Ge2Si (F222), Mn substituting for Si, -1% biaxial strain in the (110) plane (cubic {100}), 1 in 10 substituted by GGA-PBEsol -> lattice constant a 5.551 Å, lattice constant b 5.692 Å, lattice constant c 16.58 Å, mean distance from the doped site to its 4 nearest neighbours 2.401 Å, change in volume per atom 0.872 %
ordered In0.5Ga0.5Bi (P-4m2) by GGA-PBEsol -> lattice constant a 4.784 Å, lattice constant c 4.793 Å, density 9.122 g/cm³, mean distance to the nearest neighbour 3.063 Å, shortest distance between two atoms 3.063 Å
Mo3ReS8 (Pmm2), I substituting for S (site 1 of 4), on 1 of 16 sublattice sites by PBE+D3(BJ) -> lattice constant a 3.148 Å, lattice constant b 12.87 Å, lattice constant c 5.437 Å, mean distance from the doped site to its 3 nearest neighbours 2.963 Å, change in volume per atom 7.039 %
Ti3CrN4 (C2/m) by GGA-PBEsol -> lattice constant a 9.704 Å, lattice constant b 2.963 Å, lattice constant c 5.100 Å, density 5.787 g/cm³, mean distance to the nearest neighbour 2.045 Å, β of the conventional cell 100.1 °
Al3NP2 (P3m1), O substituting for N, on 1 of 4 sublattice sites by r²SCAN -> lattice constant a 3.758 Å, lattice constant c 8.783 Å, mean distance from the doped site to its nearest neighbour 1.735 Å, change in volume per atom 6.628 %
WMoS2Se2 (P3m1) by r²SCAN+D3(BJ) -> lattice constant a 3.233 Å, lattice constant c 12.67 Å
YScGaN3 (P3m1) by GGA-PBEsol -> lattice constant a 3.231 Å, lattice constant c 7.685 Å
TaMoN2 (P3m1) by GGA-PBEsol -> lattice constant a 2.873 Å, lattice constant c 11.45 Å